Hf2TlGeTe2 (P6_3/mmc) by r2SCAN+rVV10 → ρ_calc 9.27 g/cc, cohesive energy (E_coh) 4.81 eV/atom, N(E_F) 0.375 per eV per atom
IrTb3Te2 (C2/m) by r²SCAN → ρ_calc 9.12 g/cc, formation energy with respect to competing phases 30 meV/atom, N(E_F) 0.52 per eV per atom
1T-VS2 (P-3m1) by r²SCAN → ρ_calc 3.45 g/cc, cohesive energy (E_coh) 4.54 eV/atom, N(E_F) 0.13 per eV per atom
Rh2Pd5Au6Hg2Cd12 (Cmmm) by GGA-PBEsol → ρ_calc 12.91 g/cc, N(E_F) 0.36 per eV per atom
Ti2Ge (Pnma) by r²SCAN → ρ_calc 5.66 g/cc, formation energy with respect to competing phases 37 meV/atom, cohesive energy (E_coh) 5.05 eV/atom, N(E_F) 0.49 per eV per atom
KB4N4 (R-3m) by r2SCAN+rVV10 → ρ_calc 1.43 g/cc, formation energy with respect to competing phases 54 meV/atom, cohesive energy (E_coh) 6.23 eV/atom, N(E_F) 0.10 per eV per atom
Li2CaLuMgAlN4 (P21/m) by r²SCAN → ρ_calc 4.87 g/cc, formation energy with respect to competing phases 54 meV/atom, cohesive energy (E_coh) 4.61 eV/atom
ZrCa2O3 (P6_3/mmc) by r²SCAN → ρ_calc 4.71 g/cc, formation energy with respect to competing phases 80 meV/atom, cohesive energy (E_coh) 6.10 eV/atom
ZnGe2O5 (P2_1/c) by r²SCAN → ρ_calc 5.05 g/cc, formation energy with respect to competing phases 108 meV/atom, cohesive energy (E_coh) 4.61 eV/atom
Ge4TeSe3 (Pmn21) by r2SCAN+rVV10 → ρ_calc 5.62 g/cc, formation energy with respect to competing phases 69 meV/atom, cohesive energy (E_coh) 3.49 eV/atom
Mn13Cr3Si6 (P4mm) by r²SCAN → ρ_calc 6.20 g/cc, cohesive energy (E_coh) 3.89 eV/atom, N(E_F) 0.472 per eV per atom
CsCl-type InPd by r²SCAN → ρ_calc 10.53 g/cc, cohesive energy (E_coh) 3.82 eV/atom, N(E_F) 0.31 per eV per atom
Ba6In2Al10O23(O2) (C2) by r²SCAN → ρ_calc 4.36 g/cc, formation energy with respect to competing phases 68 meV/atom, cohesive energy (E_coh) 5.88 eV/atom
Mg10In2O13 (P-1) by r²SCAN → ρ_calc 4.44 g/cc, formation energy with respect to competing phases 56 meV/atom, cohesive energy (E_coh) 5.05 eV/atom
BeAl2SiN4 (I-42m) by r2SCAN+rVV10 → ρ_calc 3.26 g/cc, formation energy with respect to competing phases 50 meV/atom, cohesive energy (E_coh) 5.94 eV/atom
BiAu2Th5 (I4/mcm) by r2SCAN+rVV10 → ρ_calc 12.74 g/cc, formation energy with respect to competing phases 87 meV/atom, cohesive energy (E_coh) 5.70 eV/atom, N(E_F) 1.17 per eV per atom
Si4Se (Cmcm) by r2SCAN+rVV10 → ρ_calc 2.93 g/cc, cohesive energy (E_coh) 4.50 eV/atom
Ti7N8 (R3m) by r²SCAN → ρ_calc 4.98 g/cc, formation energy with respect to competing phases 37 meV/atom, cohesive energy (E_coh) 6.56 eV/atom, N(E_F) 0.33 per eV per atom
CuLaSb2 (I4/mmm) by r²SCAN → ρ_calc 7.36 g/cc, formation energy with respect to competing phases 9 meV/atom, cohesive energy (E_coh) 4.05 eV/atom, N(E_F) 0.27 per eV per atom
RhBa2O4 (I4/mmm) by r²SCAN → ρ_calc 6.86 g/cc, formation energy with respect to competing phases 10 meV/atom, cohesive energy (E_coh) 5.13 eV/atom, N(E_F) 0.40 per eV per atom
IrPt4NiCu4Te11I4 (C2/m) by r2SCAN+rVV10 → ρ_calc 8.10 g/cc, formation energy with respect to competing phases 98 meV/atom, cohesive energy (E_coh) 3.71 eV/atom, N(E_F) 0.21 per eV per atom
Hf2ScSrN4 (Imma) by r²SCAN → ρ_calc 8.80 g/cc, formation energy with respect to competing phases 121 meV/atom, cohesive energy (E_coh) 6.46 eV/atom, N(E_F) 0.16 per eV per atom
ZnBiBa2O6 (Fm-3m) by r²SCAN → ρ_calc 7.48 g/cc, formation energy with respect to competing phases 69 meV/atom, cohesive energy (E_coh) 4.38 eV/atom, N(E_F) 0.53 per eV per atom
PtV (P4/mmm) by r²SCAN → ρ_calc 14.38 g/cc, formation energy with respect to competing phases 41 meV/atom, cohesive energy (E_coh) 5.81 eV/atom, N(E_F) 0.64 per eV per atom